Crystal; Case; Functional; Remark; Result
gaseous SiCl2(NMe2)2; name: dichlorobis(dimethylamino)silane; ωB97M-V//ωB97X-D3(BJ); "not checked against measurements; the ion is at best metastable"; vertical detachment energy (VDE) of the anion 1.93 eV
gaseous MoCpCl(CO)2; name: dicarbonylchloro(cyclopentadienyl)molybdenum; B2GP-PLYP-D3(BJ)//ωB97X-D3(BJ); not checked against measurements; vertical detachment energy (VDE) of the anion 2.55 eV
gaseous Cu(NMe2)2; name: bis(dimethylamido)copper; B2GP-PLYP-D3(BJ)//ωB97X-D3(BJ); not checked against measurements; vertical detachment energy (VDE) of the anion 2.23 eV
gaseous CF3COOH; name: trifluoroacetic acid; PBE0-D3(BJ)//ωB97X-D3(BJ); "not checked against measurements; the ion is at best metastable"; vertical detachment energy (VDE) of the anion 1.31 eV
gaseous Ru(NH3); name: ammineruthenium; B2GP-PLYP-D3(BJ)//ωB97X-D3(BJ); not checked against measurements; vertical detachment energy of the anion (weakly bound fragments) 1.04 eV
gaseous Rh(EtCp)(CO); name: carbonyl(ethylcyclopentadienyl)rhodium; r2SCAN-D4//ωB97X-D3(BJ); "not checked against measurements; lacks the spin-orbit correction"; vertical detachment energy (VDE) of the anion 1.82 eV
gaseous RuF3(NH2); name: amidotrifluororuthenium; PBE0-D3(BJ)//ωB97X-D3(BJ); not checked against measurements; vertical detachment energy (VDE) of the anion 3.43 eV
gaseous Ir(thd); name: (2,2,6,6-tetramethyl-3,5-heptanedionato)iridium; r2SCAN-D4//ωB97X-D3(BJ); "not checked against measurements; a ground state's spin is unsure; lacks the spin-orbit correction"; vertical detachment energy (VDE) of the anion 1.32 eV